Simulation summary

magnesium scandium sulfide (Fd-3m); r²SCAN; effective mass of electrons: 0.69 m0
SnHoCsCl6 (P312); r2SCAN+rVV10; effective mass of electrons: 2.40 m0
Cs4HF3 (Pm-3m); r2SCAN+rVV10; effective mass of electrons: 0.64 m0
Ba2UVO6 (R-3m); r2SCAN+U; effective mass of electrons: 2.60 m0
ZnC6H2O4N2·2H2O (P-1); r2SCAN+rVV10; effective mass of electrons: 1.90 m0
TaBa3As3O (Pnma); r2SCAN+rVV10; effective mass of electrons: 0.90 m0
Na4ZnP6O18·6H2O (P-1); r²SCAN; effective mass of electrons: 0.53 m0
ordered Cd0.5Zn0.5O (Cmc21); r²SCAN; effective mass of electrons: 0.12 m0
KYSe2O8 (C2/m); r²SCAN; effective mass of electrons: 0.66 m0
C16H18Cs2N4O12V2 (P-1); r2SCAN+rVV10; effective mass of electrons: 0.89 m0
KNiS2O8 (P-3); r2SCAN+U; effective mass of electrons: 6.80 m0
BaZnCm2S5 (I4/mcm); r²SCAN; effective mass of electrons: 0.64 m0
C10H24N2O4 (C2/m); r2SCAN+rVV10; effective mass of electrons: 6.60 m0
VCoO4 (Cmcm); r2SCAN+U; effective mass of electrons: 2.20 m0
C15H15IN2O4 (Cc); r2SCAN+rVV10; effective mass of electrons: 28.00 m0
In2Sr3O6 (I4/mmm); r²SCAN; effective mass of electrons: 0.35 m0
GaMnCs2S4 (Fddd); r2SCAN+rVV10; effective mass of electrons: 1.40 m0
Sr5O(AsO4)3 (P63/m); r²SCAN; effective mass of electrons: 30.00 m0
C8H24As6BiN2RbS12 (R-3); r2SCAN+rVV10; effective mass of electrons: 0.69 m0
HoNd2Na3Se6 (C2/m); r2SCAN+rVV10; effective mass of electrons: 0.50 m0
LuAgCs2F6 (Fm-3m); r²SCAN; effective mass of electrons: 0.53 m0
PdRaF4 (Cmc21); r²SCAN; effective mass of electrons: 5.40 m0
AgAsS (Pnma); r²SCAN; effective mass of electrons: 0.29 m0
In2TlRb3O6 (C2/m); r²SCAN; effective mass of electrons: 0.33 m0
Fr2NpO3 (Cmc21); r2SCAN+rVV10; effective mass of electrons: 7.10 m0
VCa2K3F9 (P-3m1); r2SCAN+U; effective mass of electrons: 0.56 m0
magnesium selenide (Pm-3n); r2SCAN+rVV10; effective mass of electrons: 0.30 m0
Ca4Na3RbBr12 (Im-3); r2SCAN+rVV10; effective mass of electrons: 0.36 m0
AlSr3Sb3 (Cmce); r2SCAN+rVV10; effective mass of electrons: 0.50 m0
CrNaGe2Cl8 (P-1); r2SCAN+U+rVV10; effective mass of electrons: 5.40 m0
Cs2AlHF4 (P4/mmm); r²SCAN; effective mass of electrons: 0.87 m0
vacancy-ordered double perovskite Rb2TeBr6 (Fm-3m); r2SCAN+rVV10; effective mass of electrons: 0.40 m0